Calculated properties

BaPtGe3 (I4mm), (101) surface, ending in Ba over Ge and Pt and, on the other side, ending in Ge over Ge and Pt
functional: r2SCAN
mean surface energy: 0.92 J/m²
mean tensile surface stress averaged over directions: 1.4 N/m

h-ZrRuP (P-62m), (11-21) surface, ending in RuP over Zr and, on the other side, ending in 2 P over 2 Zr
functional: r2SCAN
mean surface energy: 1.76 J/m²
mean tensile surface stress averaged over directions: 1.3 N/m